Computed values

Task: estimate the r²SCAN result for BaAu3In3 in Pmmn, no. 59.
Answer: density ρ 10.49 g/cm³, decomposition energy (negative if stable) -24 meV atom⁻¹, cohesive energy 3.37 eV per atom and total DOS at the Fermi energy 0.38 per eV per atom

Q: What does r2SCAN+rVV10 give for InMo3Se3 in P63/m?
A: The density ρ is 6.92 g/cm³, the decomposition energy (negative if stable) is 6 meV atom⁻¹ and the cohesive energy is 4.61 eV per atom.

Task: estimate the r²SCAN result for Y2ZrN3 in C2/m.
Answer: density ρ 6.33 g/cm³, decomposition energy (negative if stable) 3 meV atom⁻¹, cohesive energy 6.69 eV per atom and total DOS at the Fermi energy 0.18 per eV per atom

Q: What does r²SCAN give for Cu3PS4 in Pmn21?
A: The density ρ is 4.24 g/cm³, the decomposition energy (negative if stable) is -63 meV atom⁻¹ and the cohesive energy is 3.72 eV per atom.

Q: What does r²SCAN give for CuIn2PSe2 in I-4m2, no. 119?
A: The density ρ is 5.34 g/cm³, the decomposition energy (negative if stable) is 8 meV atom⁻¹ and the cohesive energy is 3.35 eV per atom.

Task: estimate the r²SCAN result for Sr2FeIrO6 in P-1.
Answer: density ρ 7.10 g/cm³, decomposition energy (negative if stable) -17 meV atom⁻¹, cohesive energy 5.32 eV per atom and total DOS at the Fermi energy 0.20 per eV per atom

Task: estimate the r2SCAN+rVV10 result for CdIn4Sb4Se in Cm, no. 8.
Answer: density ρ 5.65 g/cm³, decomposition energy (negative if stable) 24 meV atom⁻¹ and cohesive energy 2.86 eV per atom

Q: What does r²SCAN give for BaRu2Ge2 in I4/mmm?
A: The density ρ is 7.56 g/cm³, the decomposition energy (negative if stable) is 26 meV atom⁻¹, the cohesive energy is 4.99 eV per atom and the total DOS at the Fermi energy is 0.37 per eV per atom.

Q: What does r²SCAN give for CaRh3 in C2/m, no. 12?
A: The density ρ is 8.42 g/cm³, the decomposition energy (negative if stable) is 48 meV atom⁻¹, the cohesive energy is 4.87 eV per atom and the total DOS at the Fermi energy is 1.07 per eV per atom.

Q: What does r²SCAN give for YMoN2 in P63/mmc, no. 194?
A: The density ρ is 7.48 g/cm³, the decomposition energy (negative if stable) is 338 meV atom⁻¹, the cohesive energy is 5.81 eV per atom and the total DOS at the Fermi energy is 0.90 per eV per atom.

Task: estimate the r2SCAN+rVV10 result for Ba7Bi4O in C2/m.
Answer: density ρ 5.74 g/cm³, decomposition energy (negative if stable) 110 meV atom⁻¹ and cohesive energy 3.77 eV per atom

Q: What does r²SCAN give for Sc7WMo12O48 in P1?
A: The density ρ is 3.26 g/cm³, the decomposition energy (negative if stable) is 29 meV atom⁻¹ and the cohesive energy is 6.11 eV per atom.

As measured, Cu3FeS4 (idaite) has a density of 4.2 g/cm³ (specific gravity).
Q: What does HSE06 give for Cu3FeS4 in P3m1, no. 156?
A: The density ρ is 4.31 g/cm³ and the decomposition energy (negative if stable) is 31 meV atom⁻¹.

Q: What does r²SCAN give for Ca2Zr3O8 in C2/m, no. 12?
A: The density ρ is 4.30 g/cm³, the decomposition energy (negative if stable) is 59 meV atom⁻¹ and the cohesive energy is 6.94 eV per atom.

Task: estimate the HSE06+D3 result for PbPd8Se15O40 in P1, no. 1 (non-spin-polarized).
Answer: density ρ 5.30 g/cm³

Task: estimate the r2SCAN+rVV10 result for Ag2HgGeTeS3 in P1.
Answer: density ρ 6.10 g/cm³, decomposition energy (negative if stable) 39 meV atom⁻¹ and cohesive energy 3.08 eV per atom